At the scalar-relativistic CCSD(T) level, an isolated pair of neutral Sc and As atoms (lowest electronic state found, head-on collision, by centre-of-mass energy) (remark: not checked against measurements; less sure, as one determinant describes the pair poorly) shows a r_min(E = 30 eV) of 1.307 Å. According to scalar-relativistic MP2, an isolated neutral Xe–Ir atom pair (energies in the center-of-mass system, collision at zero impact parameter, lowest state found) (remark: not checked against measurements) has a r_min(E = 300 eV) of 1.027 Å, a r_min(E = 1000 eV) of 0.769 Å and a r_min(E = 3000 eV) of 0.566 Å. At the scalar-relativistic CCSD(T) level, an isolated neutral Kr–Cd atom pair (energies in the center-of-mass system, collision at zero impact parameter, lowest state found) (remark: not checked against measurements) shows a r_min(E = 1000 eV) of 0.671 Å and a r_min(E = 3000 eV) of 0.4735 Å. At the scalar-relativistic ωB97M-V level, an isolated neutral F–Tl atom pair (energies in the center-of-mass system, collision at zero impact parameter, lowest state found) (remark: not checked against measurements; lacks spin-orbit coupling, which matters here) shows a r_min(E = 1 eV) of 1.543 Å, a r_min(E = 3 eV) of 1.494 Å, a r_min(E = 10 eV) of 1.379 Å, a r_min(E = 30 eV) of 1.210 Å and a r_min(E = 100 eV) of 0.968 Å. According to scalar-relativistic PBE0, an isolated pair of neutral Li and Cd atoms (lowest electronic state found, head-on collision, by centre-of-mass energy) (remark: not checked against measurements) has a r_min(E = 1000 eV) of 0.328 Å and a r_min(E = 3000 eV) of 0.1952 Å. At the scalar-relativistic MP2 level, an isolated neutral Ru–Lu atom pair (energies in the center-of-mass system, collision at zero impact parameter, lowest state found) (remark: not checked against measurements; less sure, as one determinant describes the pair poorly; far from CCSD(T), as second order isn't enough) shows a r_min(E = 1 eV) of 1.648 Å, a r_min(E = 3 eV) of 1.599 Å and a r_min(E = 10 eV) of 1.496 Å. At the scalar-relativistic MP2 level, an isolated neutral Lu–Tl atom pair (energies in the center-of-mass system, collision at zero impact parameter, lowest state found) (remark: not checked against measurements; lacks spin-orbit coupling, which matters here) shows a r_min(E = 1 eV) of 2.219 Å, a r_min(E = 3 eV) of 2.077 Å, a r_min(E = 10 eV) of 1.835 Å, a r_min(E = 30 eV) of 1.566 Å and a r_min(E = 100 eV) of 1.266 Å. At the scalar-relativistic MP2 level, an isolated neutral B–Se atom pair (energies in the center-of-mass system, collision at zero impact parameter, lowest state found) (remark: not checked against measurements) shows a r_min(E = 1 eV) of 1.320 Å, a r_min(E = 3 eV) of 1.276 Å, a r_min(E = 10 eV) of 1.170 Å, a r_min(E = 30 eV) of 1.004 Å, a r_min(E = 100 eV) of 0.755 Å and a r_min(E = 300 eV) of 0.540 Å.